Simulation summary

harmonic transition-state theory on r2SCAN+rVV10//rev-vdW-DF2 gives the reaction NH2* → NH* + H* on Mo(321) precovered with 14.4 NH per nm² (1.11 nm² cell) (remark: the same calculation in rev-vdW-DF2 missed its lab check on clean surfaces' barriers; the barrier may be too high, as the path starts above the reactants' lowest state; the layer rearranges into a higher form than its reference, and a lower one may exist; the search may have missed a lower arrangement of the layer) a log10 of the forward rate constant in s⁻¹ (200 °C) of -4.7, a log10 of the forward rate constant in s⁻¹ (300 °C) of -1.6, a log10 of the forward rate constant in s⁻¹ (400 °C) of 0.6 and a log10 of the backward rate constant in s⁻¹ (300 °C, per site at unit coverages) of -1.7.

harmonic transition-state theory on RPBE//rev-vdW-DF2 predicts that the reaction CHN(CH)CH2CHN* → CHN(CH)CHCHN* + H* on Co/Si-terminated CoSi2(110) has a log10 of the forward rate constant in s⁻¹ (200 °C) of 6.1, a log10 of the forward rate constant in s⁻¹ (300 °C) of 7.4, a log10 of the forward rate constant in s⁻¹ (400 °C) of 8.3 and a log10 of the backward rate constant in s⁻¹ (300 °C, per site at unit coverages) of 6.0.

harmonic transition-state theory on optB88-vdW//rev-vdW-DF2 gives Ir(acac)(CO)2* → Ir(CH3C(O)CC(CH3)O)(CO)2* + H* on Ir(211) with a CO precoverage of 7.7 per nm² (1.82 nm² cell, acac: acetylacetonate) (remark: the same calculation in rev-vdW-DF2 missed its lab check on clean surfaces' barriers; an adsorbed state may be short-lived; it may split as it lands; the barrier may be far too high, as the path may not begin at the reactant's lowest pose; may be too fast, as any rise to the separated fragments isn't counted) a log10 of the forward rate constant in s⁻¹ (200 °C) of 6.3, a log10 of the forward rate constant in s⁻¹ (300 °C) of 7.4 and a log10 of the forward rate constant in s⁻¹ (400 °C) of 8.3.

harmonic transition-state theory on optB88-vdW//rev-vdW-DF2 predicts that the surface step Ti(CH3)Cl3* + SiCl3* → Ti(CH3)Cl2* + SiCl4* at the Si-terminated (021) surface of C49-phase TiSi2 (axes a < c < b) (remark: the same calculation in rev-vdW-DF2 missed its lab check on barriers; an adsorbed state has a lower form, perhaps behind a barrier; the path may rise further; only an estimate, as no saddle converged; further bonds break past the saddle) has a log10 of the forward rate constant in s⁻¹ (200 °C, per site at unit coverages) of 9.9, a log10 of the forward rate constant in s⁻¹ (300 °C, per site at unit coverages) of 10.2 and a log10 of the forward rate constant in s⁻¹ (400 °C, per site at unit coverages) of 10.5.

harmonic transition-state theory on r2SCAN+rVV10//rev-vdW-DF2 predicts that CH3OH* → CH3O* + H* on Ru(0001) with 1.9 nm⁻² of preadsorbed 1,3-cyclohexadiene (1.59 nm² cell, chd: 1,3-cyclohexadiene) (remark: the same calculation in rev-vdW-DF2 missed its lab check on clean surfaces' barriers) has a log10 of the forward rate constant in s⁻¹ (200 °C) of 8.3, a log10 of the forward rate constant in s⁻¹ (300 °C) of 9.1, a log10 of the forward rate constant in s⁻¹ (400 °C) of 9.7 and a log10 of the backward rate constant in s⁻¹ (300 °C, per site at unit coverages) of 1.9.

harmonic transition-state theory on RPBE//rev-vdW-DF2 gives the reaction HfH(cyclo[CCHCHCHCH])Cp(NH)* → HfHCp(NH)* + cyclo[CCHCHCHCH]* on Hf/N-terminated HfN(100) (remark: only an estimate, as no saddle converged) a log10 of the forward rate constant in s⁻¹ (200 °C) of -2.0, a log10 of the forward rate constant in s⁻¹ (300 °C) of 0.5, a log10 of the forward rate constant in s⁻¹ (400 °C) of 2.3 and a log10 of the backward rate constant in s⁻¹ (300 °C, per site at unit coverages) of 6.8.

harmonic transition-state theory on r2SCAN+rVV10//rev-vdW-DF2 predicts that the elementary step CH3CH2I* → CH3CHI* + H* on Cl-covered Rh(111) with 6.0 preadsorbed Cl atoms per nm² (1.01 nm² cell) (remark: the same calculation in rev-vdW-DF2 missed its lab check on clean surfaces' barriers; the slab's lower magnetic state isn't used) has a log10 of the forward rate constant in s⁻¹ (200 °C) of 3.4, a log10 of the forward rate constant in s⁻¹ (300 °C) of 5.0, a log10 of the forward rate constant in s⁻¹ (400 °C) of 6.1 and a log10 of the backward rate constant in s⁻¹ (300 °C, per site at unit coverages) of 7.2.

harmonic transition-state theory on rev-vdW-DF2 gives cleavage of fluorine from surface-bound AlClF2, with AlClF and F both staying adsorbed, on NiAl(100) terminated by aluminum (remark: this method missed its lab check on barriers) a log10 of the forward rate constant in s⁻¹ (200 °C) of 8.6, a log10 of the forward rate constant in s⁻¹ (300 °C) of 9.4, a log10 of the forward rate constant in s⁻¹ (400 °C) of 9.9, a log10 of the backward rate constant in s⁻¹ (300 °C, per site at unit coverages) of 9.3 and a log10 of the reaction probability per collision from the gas (300 °C) of 0.0.